Calculated properties

r2SCAN+rVV10 predicts that NaLiPaTe3 (space group Cmcm, No. 63) has a shortest Li–Te bond length of 2.71 angstrom, a shortest Pa–Te bond length of 3.08 angstrom and a shortest Na–Te bond length of 3.28 angstrom. DFT (r2SCAN) gives Mg6RhBi2 (space group P-62m, No. 189) an imaginary part of the interband dielectric function at 3 eV of 14 and an imaginary part of the interband dielectric function at 5 eV of 6.1. DFT (r2SCAN) gives YCoNiB2 (space group I-4m2, No. 119) a maximum ρλ over the transport axes of 13.5 ×10⁻¹⁶ Ω m². r2SCAN+U gives Na2Li2CoTeO6 (space group C2, No. 5) a conduction-band effective mass along the bc-plane normal of 0.53 mₑ, an effective mass of electrons along the crystallographic b axis of 0.54 mₑ and an electron mass parallel to the c-axis of 0.65 mₑ. DFT (r2SCAN) predicts that CaCu4ZnGa2 (space group R-3m, No. 166) has a Zn quadrupolar coupling constant C_Q (absolute value) of 0.309 MHz, a highest zero-field quadrupole resonance frequency of the Zn nuclei of 0.093 MHz, an EFG tensor eigenvalue V_zz for Ga of 5.09 ×10²¹ V/m², an electric field gradient asymmetry η at the gallium nucleus of 0.00, a Ga quadrupolar coupling constant C_Q (absolute value) of 21.1 MHz and a highest zero-field quadrupole resonance frequency of the Ga nuclei of 10.5 MHz. DFT (r2SCAN) gives La2Ni2GeSi (space group P4mm) a plasma energy of 3.02 eV, a Fermi velocity v_F (rms) of 3.14 ×10⁵ m/s, a λ × ρ_0 of 19.3 ×10⁻¹⁶ Ω m², a lowest free-carrier plasma energy of 2.64 eV, a maximum plasma energy ħω_p of 3.20 eV and a product of resistivity and electron mean free path along the most favourable axis of 17.5 ×10⁻¹⁶ Ω m². DFT (r2SCAN) predicts that V4Ge2N (space group Pbam, No. 55) has an average Bader charge of V of 0.95 e, an average Bader charge of Ge of -1.01 e and an average Bader charge of N of -1.77 e. DFT (r2SCAN) predicts that SrPtP (space group P-6m2, No. 187) has a perceptual lightness L* of 80, a color coordinate a* of 0.00, a b* value of 11 and a C* of 11.